| crystal | space group | case | theory | surface energy [J/m²] |
|---|---|---|---|---|
| yttrium zirconium nitride YZr₄N₄ | #87 | (110) surface plane | r2SCAN | 1.9 |
| Sr2Pt4Si2As | I-4m2 | (116) surface | r2SCAN | 1.0 |